crystal & case & method & remark & result \\
\hline
amorphous HfO2 with 6.7 OH per nm² & reaction [C2H2N3]* + HfCp(NMe2)3 → NMe2* + [C2H2N3]Hf(C5H5)(NMe2)2* (HfCp(NMe2)3 = (cyclopentadienyl)tris(dimethylamido)hafnium) at a full inhibitor layer of 1,2,4-triazole (bound by triazole + OH* → C2H2N3* + H2O; 4.2 per nm²), less one molecule per cell,, 1.19 nm² cell, gas at 10 Pa & transition-state theory on rev-vdW-DF2//r2SCAN+rVV10 & not checked against measurements; an unconfirmed saddle; one patch of a glass that a learned potential made; the product can fall back, so it assumes a further step that takes 1 s; with estimated vibrations & log₁₀ of the net reaction rate per surface site (s⁻¹) at 150 °C, side reactions ignored -15.7; log₁₀ of the net reaction rate per surface site (s⁻¹) at 250 °C, side reactions ignored -15.0; log₁₀ of the net reaction rate per surface site (s⁻¹) at 350 °C, side reactions ignored -15.7 \\
bare W(110) surface & reaction [C6H5N]H* + Mo(NtBu)2(NMe2)2 → [C6H5N]Mo(NtBu)2(NMe2)* + HNMe2 (Mo(NtBu)2(NMe2)2 = bis(tert-butylimido)bis(dimethylamido)molybdenum) at a full inhibitor layer of aniline (bound by aniline → C6H6N* + ½ H2; 2.7 per nm²), 1.48 nm² surface unit cell, gas-phase pressure of 10 Pa & transition-state theory on rev-vdW-DF2//r2SCAN+rVV10 & not checked against measurements; from a constrained structure, not a true saddle; with estimated vibrations & activation energy for reaction out of the adsorbed state from the Arrhenius equation at 250 °C 1.21 eV; log10(k/s⁻¹) from the adsorbed state at 250 °C -2.3; lg(k$_{rev}$/s⁻¹), T = 250 °C -0.5; log10 of the reaction probability per surface collision at 250 °C -14.4 \\
bare Cu(111) surface & reaction Ru(EtCp)2 → Ru(EtCp)* + EtCp* (Ru(EtCp)2 = bis(ethylcyclopentadienyl)ruthenium) at a full inhibitor layer of butylphosphonic acid (bound by BuPO3H2 → PC4H10O3* + ½ H2; 5.4 per nm²), less one molecule per cell,, 1.48 nm² surface unit cell, gas-phase pressure of 10 Pa & transition-state theory on rev-vdW-DF2//r2SCAN+rVV10 & not checked against measurements; a surface atom is drawn up, over an unknown barrier; from a constrained structure, not a true saddle; the inhibitors move aside, over an unknown barrier; the reference layer relaxed to a lower form; with estimated vibrations & log10(k/s⁻¹) from the adsorbed state at 250 °C -23.4 \\
a-Si$_{3}$N$_{4}$ (F: 4.3 nm⁻², NH: 4.3 nm⁻²) & reaction N-H* + Ru(PhEt)(Et-chd) → N-Ru(Et-chd)(PhEt·H)* (Ru(PhEt)(Et-chd) = (1-ethyl-1,4-cyclohexadiene)(ethylbenzene)ruthenium), 1.16 nm² supercell & HSE06-D3(BJ)//r2SCAN+rVV10 & r2SCAN+rVV10 missed its lab check on barriers; a higher saddle may lie on the way; a lower path may exist; its edge-sharing tetrahedra may be unusually reactive; one patch of a glass that a learned potential made; the slab has a lower form & apparent barrier (transition state vs. separated reactants) 1.43 eV \\
TiN(111), with a full layer of NH in the places of the next N & tricarbonyl(2,3-dimethylbutadiene)ruthenium adsorbed, 0.93 nm² cell & transition-state theory on rev-vdW-DF2//r2SCAN+rVV10 & not checked against measurements & log10 k$_{des}$ (k$_{des}$ in s⁻¹) for desorption of the intact molecule at 150 °C 12.8 \\
SiOCH, modeled as methylated amorphous SiO$_{2}$ with 2.8 Si-CH$_{3}$ and 1.4 OH per nm² & reaction [C4H9O3P]H* + Ru(EtCp)(dmpd) → [C4H9O3P]Ru(EtCp)* + Hdmpd (Ru(EtCp)(dmpd) = (2,4-dimethylpentadienyl)(ethylcyclopentadienyl)ruthenium) at a full inhibitor layer of butylphosphonic acid (bound by BuPO3H2 + OH* → PC4H10O3* + H2O; 0.7 per nm²), 1.45 nm² surface unit cell, gas-phase pressure of 10 Pa & transition-state theory on HSE06-D3(BJ)//r2SCAN+rVV10 & not checked against measurements; from a constrained structure, not a true saddle; one patch of a glass that a learned potential made; the slab may have a lower form; the top may be a constrained point on the way into the layer; with estimated vibrations & log₁₀ of the net reaction rate per surface site (s⁻¹) at 150 °C, side reactions ignored -11.2; log₁₀ of the net reaction rate per surface site (s⁻¹) at 250 °C, side reactions ignored -9.3; log₁₀ of the net reaction rate per surface site (s⁻¹) at 350 °C, side reactions ignored -8.0 \\
bare Mo(110) surface & bis(cyclopentadienyl)cobalt adsorbed, 1.12 nm² supercell & rev-vdW-DF2//r2SCAN+rVV10 & this method missed its lab check on desorption; crowded by its periodic images; the adsorbed molecule has a nearly broken bond & ΔE$_{ads}$ for the molecularly adsorbed state (negative = stable) -4.32 eV \\
a-WO$_{3}$ surface (4.1 OH nm⁻²) representing the native oxide of tungsten & MoCl5 adsorbed on a full inhibitor layer of trimethoxy(propyl)silane (bound by Si(nPr)(OMe)3 + H* → SiC5H13O2* + CH4O; 2.0 per nm²), less one molecule per cell,, 1.46 nm² supercell & transition-state theory on HSE06-D3(BJ)//r2SCAN+rVV10 & not checked against measurements; one patch of a glass that a learned potential made; with estimated vibrations & Arrhenius desorption activation energy of the intact molecule at 400 °C 0.97 eV; log10 k$_{des}$ (k$_{des}$ in s⁻¹) for desorption of the intact molecule at 250 °C 7.9; log10 k$_{des}$ (k$_{des}$ in s⁻¹) for desorption of the intact molecule at 400 °C 10.0; log10 k$_{des}$ (k$_{des}$ in s⁻¹) for desorption of the intact molecule at 550 °C 11.3 \\
bare Ru(0001) surface & tetrakis(dimethylamido)hafnium adsorbed on a full inhibitor layer of butyl(dimethylamino)dimethylsilane (bound by SiMe2(nBu)(NMe2) → SiC8H20N* + ½ H2; 1.9 per nm²), less one molecule per cell,, 1.57 nm² supercell & r2SCAN+rVV10 & the inhibitors move aside, over an unknown barrier & shortest nitrogen–ruthenium distance, from the molecule to the surface 2.17 Å; shortest hafnium–ruthenium distance, from the molecule to the surface 2.76 Å; precursor Hf height above the top non-hydrogen atom of the undisturbed layer -4.5 Å; net molecular charge in the adsorbed state (Bader partitioning) -0.03 e \\
wz-CoO(0001) with 5.7 bridging OH nm⁻², as a model of the native oxide on cobalt & reaction HfCl4 → HfCl3* + Cl* at a full inhibitor layer of butylphosphonic acid (bound by BuPO3H2 → PC4H10O3* + H*; 2.8 per nm²), 1.40 nm² supercell & optB88-vdW//r2SCAN+rVV10 & not checked against measurements; other bonds change too; this method nearly closes the oxide's gap & ΔE, separated reactants → adsorbed products -2.07 eV \\
wurtzite ZnO(0001) surface hydroxylated with 5.6 OH/nm² at bridging sites & reaction MoCl5 → MoCl4* + Cl* at a full inhibitor layer of aniline (bound by aniline + OH* → C6H6N* + H2O; 4.9 per nm²), less one molecule per cell,, 1.44 nm² surface unit cell, gas-phase pressure of 10 Pa & transition-state theory on optB88-vdW//r2SCAN+rVV10 & not checked against measurements; from a constrained structure, not a true saddle; the adsorbed precursor is ionized, so this holds only at about one per cell; the inhibitors move aside, over an unknown barrier; the polar slab has an unscreened field; the top may be a constrained point on the way into the layer; the top of the way in, as none of the reaction's own was located; with estimated vibrations & activation energy for reaction out of the adsorbed state from the Arrhenius equation at 400 °C 0.64 eV; log10(k/s⁻¹) from the adsorbed state at 400 °C 7.4; log10(forward TOF / s⁻¹) at 400 °C, without the back reaction 2.1 \\
Si$_{0.5}$Ge$_{0.5}$(100)-(2×1) with one Cl on each dimer atom versus amorphous SiO$_{2}$ with 4.1 OH per nm² & initial uptake of (tert-butyl)phosphine with no inhibitor, precursor partial pressure 10 Pa & transition-state theory on optB88-vdW//r2SCAN+rVV10 (no better than guessing on published processes) & r2SCAN+rVV10 missed its lab check on sticking probabilities; first steps on ideal surfaces, not a film's selectivity; one patch of a glass that a learned potential made; the slab has a lower form; this approach missed its lab check on selectivity; uptake on Cl-terminated SiGe may be too low; uptake on SiO2 may be too low & lg(uptake rate on Cl-terminated SiGe / uptake rate on SiO$_{2}$) at 600 °C 9.1 \\